DFT results

[r²SCAN+rVV10] CdZnCl4 (P2/m): D_calc = 3.59 g/cm^3, signed distance to the hull of all other phases (positive above) = 15 meV per atom
[r²SCAN+rVV10] BiLi₅I₂ (P3m1): D_calc = 3.99 g/cm^3, cohesion energy = 2.63 eV per atom
[r2SCAN meta-GGA] UGeSe (P4/nmm): D_calc = 9.40 g/cm^3, cohesion energy = 5.02 eV per atom, density of states at the Fermi level = 0.939 per eV per atom [measured: density = 9.86 g/cm³ (tetragonal, calculated from X-ray lattice parameters)]
[r²SCAN+U] UCe₂O₆ (Immm): D_calc = 8.34 g/cm^3, signed distance to the hull of all other phases (positive above) = 9 meV per atom, density of states at the Fermi level = 0.56 per eV per atom
[r2SCAN meta-GGA] RaSn2 (P-3m1): D_calc = 6.19 g/cm^3, signed distance to the hull of all other phases (positive above) = 104 meV per atom, cohesion energy = 3.17 eV per atom
[r²SCAN+rVV10] CuLaCaSe₂S (Cmcm): D_calc = 5.34 g/cm^3, signed distance to the hull of all other phases (positive above) = 2 meV per atom, cohesion energy = 5.04 eV per atom
[r2SCAN meta-GGA] Rh₃Gd₅ (P6₃/mcm): D_calc = 9.54 g/cm^3, signed distance to the hull of all other phases (positive above) = 20 meV per atom, cohesion energy = 5.19 eV per atom, density of states at the Fermi level = 0.59 per eV per atom
[r2SCAN meta-GGA] Ti2Fe2GeSi (Pmc21): D_calc = 6.16 g/cm^3, signed distance to the hull of all other phases (positive above) = 8 meV per atom, cohesion energy = 5.12 eV per atom, density of states at the Fermi level = 0.25 per eV per atom
[r²SCAN+U+rVV10] MnI2 (Pbcn): D_calc = 5.15 g/cm^3, signed distance to the hull of all other phases (positive above) = 63 meV per atom [measured: MnI2 (P-3m1): density = 5.01 g/cm³]
[r²SCAN+U] RhCo₂Sr₃O₉ (Cm): D_calc = 5.81 g/cm^3, signed distance to the hull of all other phases (positive above) = 14 meV per atom
[r2SCAN meta-GGA] MnK₂Te₂ (Ibam): D_calc = 3.54 g/cm^3, signed distance to the hull of all other phases (positive above) = -39 meV per atom, cohesion energy = 2.99 eV per atom
[r2SCAN meta-GGA] V₂Sr₃H₂O₅ (Immm): D_calc = 5.04 g/cm^3, signed distance to the hull of all other phases (positive above) = -14 meV per atom, cohesion energy = 5.21 eV per atom
[DFT (PBEsol)] Cu₂NaP (C2/m): D_calc = 4.42 g/cm^3, density of states at the Fermi level = 0.02 per eV per atom
[r²SCAN+U] KCrF3 (C2/m): D_calc = 3.38 g/cm^3, signed distance to the hull of all other phases (positive above) = 43 meV per atom
[DFT (PBE)] Ga₃K (I4̄m2): D_calc = 4.10 g/cm^3, signed distance to the hull of all other phases (positive above) = -10 meV per atom, cohesion energy = 2.36 eV per atom
[r²SCAN+D4] BiSb₂Se₂ (C2/m): D_calc = 6.83 g/cm^3, signed distance to the hull of all other phases (positive above) = 18 meV per atom
[r2SCAN meta-GGA] IrCrSr₂O₆ (I4/m): D_calc = 7.24 g/cm^3, signed distance to the hull of all other phases (positive above) = 32 meV per atom, cohesion energy = 5.39 eV per atom, density of states at the Fermi level = 0.18 per eV per atom
[r²SCAN+U] Cr₂RbF₆ (C2/c): D_calc = 3.60 g/cm^3
[r2SCAN meta-GGA] CdSeO3 (Pnma): D_calc = 5.84 g/cm^3, signed distance to the hull of all other phases (positive above) = -57 meV per atom, cohesion energy = 3.54 eV per atom
[r2SCAN meta-GGA] AlO(OH) (Cmc21): D_calc = 3.11 g/cm^3, signed distance to the hull of all other phases (positive above) = 6 meV per atom, cohesion energy = 5.39 eV per atom [measured: AlO(OH) (orthorhombic): density = 3.44 g/cm³]
[DFT (PBE)] Sc2MgGeSi (Cmmm): D_calc = 3.73 g/cm^3, cohesion energy = 4.29 eV per atom, density of states at the Fermi level = 0.35 per eV per atom
[r²SCAN+rVV10] Rb2LiSb (Fm-3m), no spin: D_calc = 3.18 g/cm^3, cohesion energy = 1.76 eV per atom
[r²SCAN+U] V₂MgO₅ (Cmcm): D_calc = 3.39 g/cm^3, signed distance to the hull of all other phases (positive above) = 20 meV per atom
[LAK] ZnLi₄P₂ (R3m): D_calc = 2.57 g/cm^3
[DFT (PBE)] NiW₂Ta (P4/nmm): D_calc = 16.47 g/cm^3, signed distance to the hull of all other phases (positive above) = 20 meV per atom, cohesion energy = 7.58 eV per atom, density of states at the Fermi level = 0.36 per eV per atom
[r2SCAN meta-GGA] Mg₂CsSi₂ (I4/mmm): D_calc = 3.09 g/cm^3, signed distance to the hull of all other phases (positive above) = 199 meV per atom, cohesion energy = 2.68 eV per atom, density of states at the Fermi level = 0.52 per eV per atom
[DFT (PBE)] EuTe2 (Pnma): D_calc = 7.12 g/cm^3, signed distance to the hull of all other phases (positive above) = 10 meV per atom, cohesion energy = 3.40 eV per atom
[r2SCAN meta-GGA] PrSF (P4/nmm): D_calc = 5.76 g/cm^3, signed distance to the hull of all other phases (positive above) = -57 meV per atom [measured: density = 5.68 g/cm³ (tetragonal PbFCl type, 298 K, directly measured, not X-ray)]
[r2SCAN meta-GGA] C14 Laves phase Fe₂Ti: D_calc = 6.64 g/cm^3, signed distance to the hull of all other phases (positive above) = 7 meV per atom, cohesion energy = 4.88 eV per atom, density of states at the Fermi level = 0.51 per eV per atom
[r²SCAN+rVV10] KN3 (P2/m): D_calc = 2.06 g/cm^3, signed distance to the hull of all other phases (positive above) = 28 meV per atom, cohesion energy = 4.05 eV per atom [measured: KN3 (body-centred tetragonal, I4/mcm): density = 2.04 g/cm³]
[r2SCAN meta-GGA] InY (P4/mmm), ISPIN = 1: D_calc = 6.41 g/cm^3, cohesion energy = 3.87 eV per atom, density of states at the Fermi level = 0.51 per eV per atom
[r²SCAN+rVV10] K2AgTaSe4 (Fddd): D_calc = 4.66 g/cm^3, cohesion energy = 4.04 eV per atom